DFT results

When the (1 1 1) surface plane of Zn9In(CN2)10 (P1, No. 1) is calculated with r2SCAN, the surface energy is 0.42 J/m2.
When the (1 0 1) surface plane of MgGa2Te4 (Pc, No. 7) is calculated with r2SCAN, the surface energy is 0.38 J/m2.